Simulation summary

Ti2Ni (space group Fd-3m), V substituting for Ti (6-fold site), 1 in 16
functional: rVV10
remark: doubtful: it includes the strain energy of another functional's geometry
ΔE$_{sub}$: 0.26 eV

Ir$_5$Rh$_4$ (100) surface (space group I4/mmm), film 8.1 angstroms in thickness
functional: optB88-vdW
work function φ: 4.78 eV

Cu$_3$SbSe$_4$ (space group Pmn2$_1$), phosphorus-on-selenium substitution (site 1 of 3), substituted fraction x = 1/16
functional: r2SCAN
a-axis length: 7.924 Å
unit cell dimension b: 6.854 Å
lattice constant c: 6.582 Å
mean dopant–neighbour distance over the 4 closest atoms: 2.287 Å
relative variation of the volume per atom: -1.213 %

Cu3AsS4 (space group P-43m), Ag substituting for As, 1 in 4
functional: r2SCAN
a-axis length: 5.268 Å
mean dopant–neighbour distance over the 4 closest atoms: 2.459 Å
relative variation of the volume per atom: 0.663 %

Ti$_2$NbIn (space group Fm$\bar{3}$m)
functional: PET-OMAD-S (machine-learned potential)
atomic volume: 17.4 Å³/atom

La$_3$Pt$_3$P$_2$, (001) film, ca. 8 Å thick, in the ordered crystal's own setting, outermost Pt sites occupied by Pd
functional: rMS-RPBEl
electronic density of states near the Fermi level (within about 0.2 eV): 0.462 states/eV per atom

Nb$_2$VS$_6$ (space group P$\bar{3}$1m)
functional: TM
electronic density of states near the Fermi level (within about 0.4 eV): 0.510 states/eV per atom
spin polarisation in the vicinity of the Fermi level: 17.40 %
largest atomic spin magnetic moment: 1.337 Bohr magnetons

ZrTi5Pt4Ni2 (space group Pm)
functional: PBEsol
remark: doubtful: the cell and its end members may not have kept one structure
alloy formation enthalpy from the P21/m parent compounds Ti$_3$Pt$_2$Ni and Zr$_3$Pt$_2$Ni: 12.91 meV per atom

HBiSe2O6 (space group Cc), sheet, 1 layer
functional: r2SCAN+D3(BJ)
cleavage energy: 0.32 J/m2

Co3Ni2Al5, (101) film, about 11 Å thick ({510} on the underlying cubic axes)
functional: PBEsol
work function φ: 4.19 eV

Rh2Sb (space group Pnma), (100) surface, 11.4 Å film
functional: r2SCAN+D3(BJ)-ATM
specific surface energy: 1.54 J/m2

Cu$_2$SiS$_3$ (space group Imm2)
functional: PBEsol
atomic volume: 17.1 Å³/atom

NiAl$_5$, (110) film, thickness: approx. 8 Å
functional: LDA
calculated E$_g$: 0.00 eV

Ti$_4$Mo$_2$Ge$_5$ (space group C2/c), arsenic-on-germanium substitution (next to 2 Ge, 4 Mo and 5 Ti), substituted fraction x = 1/20
functional: SevenNet-0 (machine-learned potential)
ΔE$_{sub}$: -0.30 eV

K$_3$VO$_4$ (100) surface (space group I$\bar{4}$2m), film 13.9 angstroms in thickness
functional: HISS
EA: 1.42 eV

Mg5Zn (space group R32), (10-10) surface, 4.6 Å film
functional: HISS
electronic density of states near the Fermi level (within about 0.2 eV): 0.475 states/eV per atom

D022 TiAl$_3$, scandium-on-aluminum substitution (site 1 of 2), substituted fraction x = 1/27
functional: OFR2
remark: doubtful: it includes the strain energy of another functional's geometry
ΔE$_{sub}$: 0.53 eV

W3RuIr2 (space group P4/mmm), (101) surface, 8.0 Å film
functional: r2SCAN
specific surface energy: 3.38 J/m2

Hf$_4$IrZn$_3$ (space group Pmmm), neutral hafnium-site vacancy (next to 8 Zn), 32-atom cell, μ$_i$ = μ$_i$(pure element)
functional: r2SCAN
formation enthalpy: 1.30 eV

CsKAgSb (space group Ama2)
functional: r2SCAN+D3(BJ)
conduction-band effective mass: 0.69 m₀

MgPd4Zn2Ga (space group P4/mmm), neutral Ga-on-Zn antisite (next to 4 Mg and 8 Pd), 32-atom cell
functional: r2SCAN
electronic density of states near the Fermi level (within about 0.4 eV): 0.305 states/eV per atom

greenockite (CdS), germanium-on-sulfur substitution, substituted fraction x = 1/24
functional: DD-r2SCANH
calculated largest energy gap near the Fermi level: 1.660 eV
calculated energy gap between occupied and unoccupied states: 1.660 eV
total spin magnetic moment of the cell: 2 Bohr magnetons
largest atomic spin magnetic moment: 0.545 Bohr magnetons
measured: undoped CdS (greenockite, P63mc): band gap 2.4 eV

Sn$_3$Bi$_6$Sb$_2$As (space group C2/m)
functional: optPBE-vdW
atomic volume: 32.2 Å³/atom

Ga7P4As3 (space group Cm)
functional: optB86b-vdW
calculated largest energy gap near the Fermi level: 1.101 eV
calculated energy gap between occupied and unoccupied states: 1.101 eV

Pt$_8$ZnIn$_5$Ga$_2$ (space group Amm2)
functional: PBEsol
electronic density of states near the Fermi level (within about 0.4 eV): 0.339 states/eV per atom

Y$_3$Au$_2$Ag$_3$ (10$\bar{1}$0) surface (space group P$\bar{6}$2m), film 6.4 angstroms in thickness
functional: r2SCAN
mean distance to the closest neighbouring atom: 2.918 Å
height difference between the highest and lowest nuclei in the film: 4.655 Å
closest atom–atom distance: 2.892 Å

K$_6$CuSi$_2$O$_8$ (space group P$\bar{1}$), sulfur-on-oxygen substitution (site 3 of 4), 4.17% S substitution
functional: PBEsol
total spin magnetic moment of the cell: 3 Bohr magnetons
largest atomic spin magnetic moment: 0.540 Bohr magnetons

ZrPd$_2$Al$_5$ (100) surface (space group I4/mmm), film 4.1 angstroms in thickness
functional: HSE06
electronic density of states near the Fermi level (within about 0.2 eV): 0.498 states/eV per atom

CrB-type ScGa
functional: HSE06
electronic density of states near the Fermi level (within about 0.2 eV): 0.631 states/eV per atom
average Fermi velocity: 3.792 10⁵ m/s

SrCaSn, (110) film, thickness: approx. 11 Å
functional: TASK
ionisation energy: 3.02 eV

RaCrS$_2$, (001) film, ca. 9 Å thick, in the ordered crystal's own setting, outermost S sites occupied by Se
functional: HSE06
remark: doubtful
calculated E$_g$: 0.91 eV

Cd$_3$ZnSe$_2$Te$_2$ (space group Amm2)
functional: LDA
calculated largest energy gap near the Fermi level: 0.292 eV
calculated energy gap between occupied and unoccupied states: 0.292 eV